First-principles data

## Pt(111) (clean surface), surface Pt atom (bonded to H and 9 Pt; level with the adsorbate-free surface's top heavy atom; one of 3 alike) beside adsorbed atomic H, coverage 0.94 per nm²
PBEsol ΔSCF on r²SCAN+rVV10 geometries results
Pt 4f7/2 binding energy (referenced to the Fermi level, calibrated to one measured line): 70.82 eV
Pt 4f7/2 relative binding energy (substrate line set to zero): -0.24 eV

## Si(100)-p(2×2) (clean, buckled dimers), Pt atom (bonded to 5 C, and to Si of the surface) of intact adsorbed Pt(MeCp)Me3, coverage 0.85 per nm²
PBEsol ΔSCF on r²SCAN+rVV10 geometries results
remark: its lab check passed, but had no case like this; partly dissociated, with a bond stretched by over 18%; its calibration, in a metal, may not carry over; at best metastable, as a reacted form is lower; less sure for a transition metal in a compound
Pt 4f7/2 BE (vs. E_vac of the adsorbate-free surface, one-point calibration to experiment): 77.67 eV